Calculated properties

Compound; Space group; Method; Plasma energy [eV]; RMS Fermi velocity [×10⁵ m/s]; λ × ρ0 [×10⁻¹⁶ Ω m²]; Minimum plasma frequency [eV]; Maximum plasma frequency [eV]; Figure of merit ρλ along the optimal transport axis [×10⁻¹⁶ Ω m²]
Y2ScAlO; P4/mmm; DFT (r2SCAN); 3.66; 3.74; 14.3; 3.64; 3.70; 13.7